oxygen vacancy in amorphous mixed In–Ga oxide, metal ratio In:Ga = 1:5 (site-averaged) was studied in DD-PBE0 + transition-state theory with r2SCAN prefactors (remark: a learned potential made the glass; not checked against measurements; leaves out hops that are too fast for the theory, which lowers the mean), where its log10 of the lowest-barrier hop's rate per second (charge +2, the vacancy moves, at 100 °C) equals 1.9, its log10 of the lowest-barrier hop's rate per second (charge +2, the vacancy moves, at 250 °C) equals 5.1 and its log10 of the lowest-barrier hop's rate per second (charge +2, the vacancy moves, at 400 °C) equals 6.8.
Within rev-vdW-DF2, Li adatom on freestanding monolayer 1T-HfS2 (remark: a shallow level, mostly set by the cell's size; depends on the cell's size; such values missed their lab check) is found to have a transition level above valence band (+1/0) of 1.00 eV, a transition level below conduction band (+1/0) of 0.22 eV and a transition level relative to the vacuum level (+1/0) of -5.51 eV.